r2SCAN run on Co9B2CSn3 [P-3m1] (remark: doubtful: a missing or small moment may come from starting with too little spin, or none) finished: energy relative to the composition-weighted average of Co3BSn and Co3CSn in their Pm-3m forms = 13.08 meV atom⁻¹